Calculated properties

PBE+U run on CdV2N2O10 [Fdd2] finished: largest spin moment on one atom = 1.080 μB